DFT results

Mg2CdHgS3Se (Pm)
functional: DFT-r2SCAN
formation enthalpy: -1.07 eV/atom

YAuOS (R-3m)
functional: GAM
formation enthalpy: -1.48 eV/atom

CdPbSb2 (I-42d)
functional: DFT-r2SCAN
formation enthalpy: -0.01 eV/atom

NbMo2Ir (Ama2)
functional: DFT-r2SCAN
formation enthalpy: -0.24 eV/atom

ZrTaNbRu3 (P4mm)
functional: DFT-r2SCAN
formation enthalpy: -0.43 eV/atom

Pb3Sb2S4Te2 (R-3m)
functional: optB88-vdW
formation enthalpy: -0.50 eV/atom

SnPo (F-43m)
functional: DFT-r2SCAN
formation enthalpy: 0.13 eV/atom

LaZnSi (P4/nmm)
functional: DFT-PBEsol
formation enthalpy: -0.35 eV/atom

K2ZnSnSeTe3 (Cm)
functional: DFT-PBEsol
formation enthalpy: -0.57 eV/atom

HfTi2Cu2NiAl3 (Amm2)
functional: DFT-HSE06
formation enthalpy: -0.43 eV/atom

Hg3ZnSTe3 (Amm2)
functional: DFT-PBEsol
formation enthalpy: -0.18 eV/atom

SnSb2Te4 (R-3m)
functional: rVV10
formation enthalpy: -0.17 eV/atom
observed: formation enthalpy = -140.4 kJ/mol (298 K, EMF)

LaInTe (P4/nmm)
functional: DFT-PBEsol
formation enthalpy: -1.01 eV/atom

YTeBr (Pmmn)
functional: r2SCAN+D3(BJ)
formation enthalpy: -1.98 eV/atom

VCo3Zn2 (P4/mmm)
functional: RPA@r2SCAN
remark: doubtful: it includes the strain energy of another functional's geometry
formation enthalpy: -0.04 eV/atom

Mg3SeTe2 (I-4m2)
functional: DFT-PBEsol
formation enthalpy: -0.94 eV/atom